Th2ScB6C3 (P6/mmm, no. 191)
functional: r2SCAN meta-GGA
average Th Bader charge: 2.10 e
average Sc Bader charge: 1.63 e
average B Bader charge: 0.24 e
average C Bader charge: -2.42 e

ScTiRuO6 (P-31c)
functional: r2SCAN meta-GGA
average Sc Bader charge: 2.19 e
average Ti Bader charge: 2.34 e
average Ru Bader charge: 2.13 e
average O Bader charge: -1.11 e